When the (10$\bar{1}$0) face of trigonal Ru$_4$Rh (space group #164) (9.3 Å thick) is calculated with WC, the density of states within about 0.2 eV of the Fermi energy is 1.320 states/eV per atom.

When the (010) surface of BaRu2Ge2 (space group Fddd) (15.7 Å film) is calculated with r²SCAN+SOC, the density of states within about 0.2 eV of the Fermi energy is 0.517 states/eV per atom.

When Nb5Sn (space group Cmmm) is calculated with EV93, the density of states within about 0.2 eV of the Fermi energy is 0.874 states/eV per atom.

We ran r²SCAN+D4 on the (110) surface of tetragonal CeC2 (space group I4/mmm) (10.5 Å film) (remark: doubtful: the average over energy may be far from the value at the Fermi level itself, and can even change the other way) and found that its density of states within about 0.2 eV of the Fermi energy is 1.711 states/eV per atom.

When the (100) face of tetragonal Ru$_2$CuAl$_3$ (space group #129) (4.2 Å thick) is calculated with v2-sregTM, the density of states within about 0.2 eV of the Fermi energy is 0.692 states/eV per atom.

We ran r²SCAN on the (100) surface of Ca4Sb2N (space group I4/mmm) (11.8 Å film) and found that its density of states within about 0.2 eV of the Fermi energy is 0.564 states/eV per atom.

When the (100) face of orthorhombic ordered Ba$_{0.5}$Sr$_{0.5}$Au$_2$ (space group #71) (4.7 Å thick) is calculated with PBEsol (remark: doubtful), the density of states within about 0.2 eV of the Fermi energy is 0.417 states/eV per atom.

When the (110) face of orthorhombic La$_4$GeP$_2$ (space group #63) (8.1 Å thick) is calculated with r²SCAN, the density of states within about 0.2 eV of the Fermi energy is 0.793 states/eV per atom.

We ran PBEsol on the (110) face of tetragonal Hf$_2$RhZn (space group #123) (9.3 Å thick) and found that its density of states within about 0.2 eV of the Fermi energy is 0.799 states/eV per atom.

When the (010) face of monoclinic Hf$_2$CoSn (space group #11) (5.4 Å thick) is calculated with r²SCAN, the density of states within about 0.2 eV of the Fermi energy is 0.682 states/eV per atom.

We ran r²SCAN+SOC on Zr4TiIn5 (space group P4/mmm) and found that its density of states within about 0.2 eV of the Fermi energy is 0.627 states/eV per atom.

When the (100) face of tetragonal Ir$_4$CuGa$_3$ (space group #139) (8.5 Å thick) is calculated with HSE06, the density of states within about 0.2 eV of the Fermi energy is 0.345 states/eV per atom.

When a two-dimensional crystal of trigonal YGaI (space group #164) (2-layer stack) is calculated with r²SCAN+D3(BJ), the density of states within about 0.2 eV of the Fermi energy is 0.200 states/eV per atom.

When the (100) face of monoclinic Ir$_2$Co (space group #12) (9.3 Å thick) is calculated with LDA, the density of states within about 0.2 eV of the Fermi energy is 1.572 states/eV per atom, the DOS spin polarization near E$_F$ is -12.73 % and the largest on-site spin moment is 1.358 μ_B.

We ran PBEsol on the (11$\bar{2}$0) face of hexagonal Ag$_3$Cu (space group #187) (5.6 Å thick) and found that its density of states within about 0.2 eV of the Fermi energy is 0.386 states/eV per atom.

When a (10$\bar{1}$0)-oriented film of ZrNi$_2$Si (slab thickness of about 10 Å, indexed in the ordered cell, Ni atoms nearest the surface replaced with Pd) is calculated with HSE06, the density of states within about 0.2 eV of the Fermi energy is 0.491 states/eV per atom.